FeSnSi (I4/mmm) by GAM => density of states within about 0.4 eV of the Fermi level 0.613 states/eV per atom, spin polarisation near the Fermi level -37.03 %, highest zone-centre vibration of the computed cell 416.9 cm⁻¹, largest spin moment on one atom 1.344 μB
LiIBr2 (No. 194) by DFT-r2SCAN => calculated band gap 1.0 eV
V5TaIr2 (P-4m2) by DFT-r2SCAN => resistivity from phonons at 300 K (in the basal plane) 18.38 μΩ cm, resistivity from phonons at 300 K (along c) 18.39 μΩ cm, electron-phonon coupling constant λ 0.234, electrons' mean free path at 300 K 8.261 nm
TiNbC2 (No. 25) by DFT (LDA) => density of states within about 0.2 eV of the Fermi level 0.822 states/eV per atom, mean Fermi velocity 2.740 10⁵ m/s
YAgTe2 (No. 25) by DFT-HSE06 (remark: doubtful: it includes the strain energy of another functional's geometry) => formation energy -1.0 eV per atom
TaRh2Cu (No. 225) by DFT-r2SCAN => formation energy -0.5 eV per atom
Mg3HgS4 (No. 215) by DFT (LDA) => mean electron effective mass 0.20 electron masses
ScCuSe2 (P-421m), on the lattice of ScCuS2 by GAM => lowest optical phonon at the zone centre (negative if imaginary) 58.49 cm⁻¹
HfPd2Mn (I4/mmm) by PET-OMat-S (machine-learned potential) (remark: without LO-TO splitting) => highest zone-center phonon frequency 192 cm⁻¹
La2AgSi (No. 225) by MACE-MPA-0 (machine-learned potential) => volume 26 Å³ per atom
CsIO3 (caesium iodate) (No. 160), same cell size and shape as RbIO3 by DFT-HSE06 (remark: doubtful: two programs disagree under PBEsol) => mean distance to the nearest neighbour 2.066 Å
Rh2In3 (No. 164), -2.4% strain along the [0001] axis, no transverse cell relaxation by SCAN+rVV10 => density of states within about 0.2 eV of the Fermi level 0.611 states/eV per atom, energy relative to the unstrained cell 11.96 meV/atom, uniaxial stress, positive in tension -7.503 GPa
Sr4Se3S (No. 221) by PET-OMat-S (machine-learned potential) => shear modulus (Hill average) 28.46 GPa, Young's modulus (Hill average) 69.79 GPa, highest zone-centre vibration of the computed cell 158.5 cm⁻¹, energy of mixing from SrS and SrSe in the Fm-3m structure 10.19 meV/atom, Poisson's ratio (Hill average) 0.226, longitudinal speed of sound in a polycrystal 4.363 km/s
SrMgAu2Si2 (No. 164), same cell size and shape as SrMgCu2Si2 by DFT-r2SCAN => mean distance to the nearest neighbour 2.598 Å, mean distance from the Au site to its 7 nearest neighbours 2.647 Å
MnRuAs4 (P2/m) by DFT-PBEsol => lattice constant a 5.384 Å, lattice constant b 2.915 Å, lattice constant c 6.104 Å, density 7.899 g/cm³, mean distance to the nearest neighbour 2.395 Å, β of the conventional cell 90.45 °
famatinite (Cu3SbS4) by vdW-DF3-opt1 => density of states within about 0.4 eV of the Fermi level 0.366 states/eV per atom
Ba2STe (No. 123) by MS0 => calculated band gap 2.3 eV
HfTe2 (P63mc), at 3 GPa by r2SCAN+D3(BJ) => lattice constant a 3.889 Å, lattice constant c 13.12 Å, density 8.383 g/cm³, mean distance to the nearest neighbour 2.851 Å, shortest distance from Hf to its first shell of neighbours 2.848 Å, longest distance from Hf to its first shell of neighbours 2.857 Å
SnZrBr6 (No. 148) by HSEsol => calculated smallest direct gap 2.566 eV, shear modulus (Hill average) 10.67 GPa, Young's modulus (Hill average) 26.57 GPa, elastic constant C11 29.78 GPa, elastic constant C12 6.72 GPa, elastic constant C13 13.08 GPa
CdMn2SnO6 (No. 146) by MACE-MPA-0 (machine-learned potential) => volume 12 Å³ per atom
MgGeN2 (magnesium germanium nitride) (No. 122) by DFT-PBEsol => static dielectric constant 9
Pd7Sb (No. 225) by HSEsol => calculated band gap 0.0 eV
Pd6Ag2B (No. 225) by DFT-PBEsol (remark: without LO-TO splitting) => highest zone-center phonon frequency 552 cm⁻¹
LuCuO2 (No. 166), (10-10) plane strained biaxially by -1% by DFT-HSE06 => calculated smallest direct gap 4.052 eV, energy relative to the unstrained cell 2.683 meV/atom, mean in-plane stress, positive in tension -2.963 GPa
B6SbP5 (P31m) by r2SCAN+D3(BJ) (remark: doubtful) => mean electron effective mass 0.36 electron masses
ZrSn2S5Se (P3m1) by HSE06+D3(BJ) => calculated band gap 1.1 eV
TiCuAl2 (R3m) by HISS => volume 15 Å³ per atom
La2Ir2Ni (No. 71) by DFT-HSE06 => formation energy -0.6 eV per atom
Cd3ZnSe3Te (Pm), -0.8% biaxial strain in the (010) plane by DFT (LDA) => calculated smallest direct gap 0.433 eV
PbCl4 (tetrachloroplumbane) (No. 15), P = 3 GPa by r2SCAN+D3(BJ) (remark: without LO-TO splitting) => highest zone-center phonon frequency 350 cm⁻¹
KHfF5 (Immm) by BLYP+U => elastic Debye temperature 223.6 K
Sr2ZrPbO6 (Pm) by DFT-HSE06 => formation energy -2.5 eV per atom